First-principles data

- amorphous In-Ga-Zn oxide (In:Ga:Zn = 4:1:1), O atom (bonded to 3 In and 1 Ga; 3.56 Å from the defect) at interstitial H (charge +1; as a hydroxyl; nearest metals In at 2.5 Å, In at 2.5 Å, In at 2.8 Å, In at 3.0 Å and In at 3.3 Å): r²SCAN (remark: such values missed their lab check; a learned potential made the glass) ¹⁷O C_Q -2.82 MHz, η (EFG) 0.47
- gas-phase dissociative electron attachment e⁻ + Bi(NMe2)3 → Bi(NMe2)2 + NMe2⁻: CCSD(T)//ωB97X-D3(BJ) (remark: not checked against measurements) Eth (thermochemical, 0 K) 1.49 eV
- substitutional zinc (Zn_Si) near the interface in an amorphous SiO2-on-InGaZnO4 stack, both layers amorphous, 5.7 Å from interface 2 in a-SiO2, coordinated by 4 O: HSE06 (remark: one site in one model; a metastable level; includes a wider rearrangement of the stack; this method missed its lab check; includes rebonding) vertical charge transition level above the VBM of amorphous InGaZnO4 (charge -2 → -1) 0.68 eV, lattice relaxation energy following the vertical -2 → -1 transition 1.32 eV, ΔQ (-1/-2) 23.9 amu^½ Å
- S out-diffusion at the Al/Ru-terminated RuAl(110) surface, 1.3 S/nm², most stable site at 2.15–4.3 Å depth → most stable site at depth ≤ 2.15 Å: r2SCAN+rVV10 on rescaled rev-vdW-DF2 geometries (remark: not checked against measurements; the slab may have a lower magnetic state; metastable, as a structure with a displaced host atom lies lower; the saddle leads to a state with a displaced host atom; not the effective barrier, as the route passes a lower minimum that would trap the atom) transition-state energy relative to the initial state, excluding zero-point energy 0.80 eV
- non-crystalline In–Ga–Zn oxide with [In]:[Ga]:[Zn] = 1:1:2, Ga atom (bonded to 4 O at 1.85 to 1.91 Å), undefected host, quenched structure no. 7: LAK on r2SCAN geometries (remark: such values missed their lab check; a learned potential made the glass) gallium-71 quadrupolar coupling C_Q 11.2 MHz
- InF3 (01-12), reaction In(SCH3)3* → In vacancy + In(SCH3)3(g) at a top In atom (originally bonded to 6 F), 1.17 nm^2 surface supercell: rev-vdW-DF2//r2SCAN+rVV10 (remark: not checked against measurements; a state may be metastable) E_des(etch product) 3.43 eV
- CH3OH* → CH2OH* + H* on Ru(0001) with 1.9 chd per nm², 1.59 nm² cell, chd: 1,3-cyclohexadiene: rev-vdW-DF2 (remark: this method missed its lab check on clean surfaces' barriers) activation energy from the adsorbed reactant 0.82 eV, transition-state energy relative to the separately adsorbed products 0.96 eV
- Si-H cleavage reaction between the F⁻ anion and silicon in aqueous media (cluster model: Si(SiH3)3-H), associative attack at 1 molar etchant, with 6 more water molecules included explicitly: ωB97M-V/C-PCM//B3LYP-D4 (remark: this method missed its lab check) activation free energy at 25 °C (largest rise from the reactants or any earlier minimum) 118.7 kJ mol⁻¹, log₁₀(k_TST/s⁻¹) per bond (25 °C, [etchant] = 1 M) -8.0
- clean m-ZrO2(-111), F atom (bonded to C; one of 3 alike) of intact adsorbed CF4, areal coverage of 0.75 per square nanometer: PBEsol ΔSCF on r2SCAN+rVV10 geometries (remark: not checked against measurements) F 1s XPS chemical shift referenced to the F atom bonded to C in the free CF4 molecule -0.33 eV
- bare Ir(111), surface Ir atom (bonded to 9 Ir, and to C of the adsorbate; 0.1 Å above the adsorbate-free surface's top heavy atom) beside the adsorbed product of the step OMe* → H2C=O* + H* (earlier: OMe is adsorbed alone), coverage 0.98 per nm²: RPBE ΔSCF on r2SCAN+rVV10 geometries (remark: the product may have lower forms) Ir 4f7/2 binding energy (referenced to the Fermi level, calibrated to one measured line) 60.46 eV, iridium 4f7/2 core-electron binding energy shift (ΔCEBE) from the same level in the substrate -0.35 eV
- second transition state in the aqueous cleavage of the Zn-O bond of Zn(OH)(H2O)2-OGa(OH)2(H2O) (a cluster model of an oxide of In, Ga, Zn or Sn, such as IGZO or ITO) by HF2⁻, 3 further explicit waters, etchant at 1 mol/L, a path on which the metal first binds the new group; at this point: Zn-F forms: B3LYP-D4/C-PCM angle of the bond being formed to the leaving-group bond 69 deg
- bare Co(0001) following hydrogen adsorption, 1.6 × 10¹⁴ cm⁻² H added, reaction 1/2 H2(g) → H(surface), 0.63 nm^2 surface supercell: r2SCAN+rVV10 (remark: this method missed its lab check) mean differential reaction energy over the range from zero to this coverage -0.63 eV
- near-interface W_Si in the Si4O5N2/Si(001) system, site with 1 N and 3 O neighbors in amorphous Si4O5N2, 1.4 Å away from interface 2: HSE06 (remark: one site in one model; includes a wider rearrangement of the stack; its rebonding leaves an atom further out short of a bond; this method missed its lab check) ε(0/-1) − E_VBM, Si 0.70 eV, E_CBM(Si) − ε(0/-1) 0.43 eV, (0/-1) charge transition level above the VBM of amorphous Si4O5N2 2.96 eV, Ec − E(0/-1), amorphous Si4O5N2 3.05 eV
- antipolar Pbca-ZrO2 with 6.25% of the host cations replaced by magnesium and 3.12% of the oxygen sites left vacant to compensate, Zr30Mg2O62 SQS supercell, one configuration, matched to the polar phase's (001) plane at +2% biaxial strain, own lowest-energy orientation: HSE06 on r2SCAN+rVV10 geometries (remark: not checked against measurements) energy relative to the polar orthorhombic Pca2_1 film -8.5 meV per formula unit
- slab model of the orthorhombic Pca21 HfO2 (101) surface (free-standing, 8 cation layers), c-axis polarization, 1×2 surface periodicity, positive face gaining and negative face losing 1 O²⁻ per 73 Å²: one-shot HSE06 on r2SCAN+rVV10 orbitals and geometries (remark: not checked against measurements; the bare film is only metastable) ΔE per added surface charge pair vs. the bare slab (ΔE < 0 is favorable) -1.592 eV, IP − IP_bare (each from the bulk valence band edge and averaged over both faces) 0.09 eV
- hydroxylated (001) face of anatase-phase TiO2 bearing 4.7 terminal OH groups per square nanometer, C atom (bonded to H, C and N; one of 2 alike) of intact adsorbed 1,3-dimethylimidazol-2-ylidene, areal coverage of 0.78 per square nanometer: r2SCAN ΔSCF on r2SCAN+rVV10 geometries (remark: not checked against measurements; the real surface's full reconstruction is left out; at best metastable, as a reacted form is lower) core-level C 1s binding-energy shift (relative to C bonded to H, C and N in gaseous IMe) 0.51 eV, initial-state part of the C 1s shift (relative to C bonded to H, C and N in gaseous IMe) 1.61 eV, final-state (screening) part of the C 1s shift (relative to C bonded to H, C and N in gaseous IMe) -1.10 eV